DFT results

- AlSc (Pm-3m), Sb in solid solution, chemical potentials bounded by the elemental phases or spontaneous vacancy formation, competing compounds not considered: optB86b-vdW on r2SCAN geometries (remark: the same calculation in r2SCAN missed its lab check; may not be converged with the cell's size; this route is in doubt) Sc-rich equilibrium activation enthalpy of diffusion via V_Sc, with its most stable site as the zero of energy 4.23 eV, equilibrium activation energy for diffusion by the Sc vacancy mechanism, relative to its most stable site (Al-rich limit) 1.37 eV